{"compound": "CsGaI4", "space_group": "No. 82", "method": "r²SCAN+rVV10", "dn_avg/dP [10⁻³ per GPa]": 100.40, "largest stress-optical coefficient [per TPa]": 48.51, "maximum acousto-optic figure of merit M2 for longitudinal waves [10⁻¹⁵ s³/kg]": 205.7, "largest Brillouin scattering figure of merit n⁷p²/ρv [10⁻⁹ m² s/kg]": 1047.3}